Computed values

Q: What does HSE06 hybrid DFT give for an Ag vacancy defect (Vac(Ag)) in Ag4Rb2S3 (#12) (site 4i at 0.49 0 0.63)?
A: The transition level above valence band (0/-1) is 0.03 eV and the transition level below conduction band (0/-1) is 0.91 eV.